Calculated properties

| crystal | space group | system | functional | result |
|---|---|---|---|---|
| zirconium niobium nitride ZrNbN2 | #187 | with the lattice vectors of TiNbN2 | DFT (PBE) | density of states within about 0.2 eV of the Fermi level 0.335 states/eV per atom; mean Fermi velocity 4.861 10⁵ m/s |
| bismuth-IV | #64 | - | DFT-LDA | density of states within about 0.2 eV of the Fermi level 0.555 states/eV per atom |
| sudburyite (palladium antimonide) | #194 | biaxial ε_∥ = +3%, (10-10) plane | revTPSS | density of states within about 0.2 eV of the Fermi level 0.456 states/eV per atom; mean in-plane stress, positive in tension 3.239 GPa |
| hafnium niobium phosphide HfNbP2 | #187 | under uniaxial strain of -0.75% in the [1-100] direction | DFT (PBEsol) | density of states within about 0.2 eV of the Fermi level 0.431 states/eV per atom; energy relative to the unstrained cell 0.542 meV/atom; uniaxial stress, positive in tension -1.361 GPa |
| Au8S | F-43m | at 6 GPa | r2SCAN meta-GGA | density of states within about 0.2 eV of the Fermi level 0.107 states/eV per atom |
| ReHfS2Se2 | #156 | biaxial ε_∥ = +3%, (0001) plane | rev-vdW-DF2 | density of states within about 0.2 eV of the Fermi level 0.488 states/eV per atom; energy relative to the unstrained cell 24.35 meV/atom; mean in-plane stress, positive in tension 6.062 GPa |
| Sb3InO4Te2 | #38 | at 8 GPa | LAK | density of states within about 0.2 eV of the Fermi level 0.066 states/eV per atom |
| CuW | P4/mmm | - | r2SCAN meta-GGA | density of states within about 0.2 eV of the Fermi level 0.799 states/eV per atom; mean Fermi velocity 4.707 10⁵ m/s |
| titanium tantalum oxide TiTaO4 | #119 | - | revPBE | density of states within about 0.2 eV of the Fermi level 0.695 states/eV per atom; spin polarisation near the Fermi level 89.86 %; largest spin moment on one atom 0.689 μB |
| KSbCrO3 | Imm2 | - | DFT (PBEsol) | density of states within about 0.2 eV of the Fermi level 0.281 states/eV per atom; spin polarisation near the Fermi level 12.52 %; largest spin moment on one atom 2.058 μB |
| lead germanide PbGe7 | #156 | +3.6% strain along the [1-100] axis, no transverse cell relaxation | r2SCAN meta-GGA | density of states within about 0.2 eV of the Fermi level 0.117 states/eV per atom |
| WTa2CN2 | #187 | - | WC | density of states within about 0.2 eV of the Fermi level 0.272 states/eV per atom |